With DFT (r2SCAN), we obtain for SrPd3As (P4mm) an atomic volume of 20.1 Å³/atom.
With DFT (r2SCAN), we obtain for Li6NiZn2Ge3 (Imm2) a total magnetic moment per atom of 0.00 μ_B/atom.
With DFT (r2SCAN), we obtain for HfTaRu2 (Fm-3m) (remark: the magnetic order is undecided) a total magnetic moment per atom of 0.08 μ_B/atom.
Calculations on TaSeS (P2_1/m) with DFT (r2SCAN) yield an energy width of the hyperbolic regime of 0.24 eV, a metric chroma (C*) of 27, a L* of 68, an a* of 5, a CIELAB b* of 26 and a minimum plasma frequency over polarization directions of 1.29 eV.
With DFT (r2SCAN), we obtain for filled skutterudite LaOs4P12 (Im-3) a mean linear thermal expansion coefficient at 300 K within the full quasi-harmonic approximation (r2SCAN) of 6.5 ×10⁻⁶ K⁻¹ and a proportion of the expansion from positive-γ modes canceled by negative-γ modes at 300 K in r²SCAN of 0.0 %.
Calculations on TmAgSn (P6_3mc) with DFT (r2SCAN) yield a ΔH_f of -0.61 eV/atom.
Calculations on Cr2Be3B (P63/mmc) with DFT (PBEsol) yield an atomic volume of 8.0 Å³/atom.
Calculations on NaTaO3 (R-3) with HSE06, on the structure from r²SCAN, of the electrons alone, at long wavelengths yield a birefringence at the HSE06 level of 0.288 and a n (HSE06) of 1.830.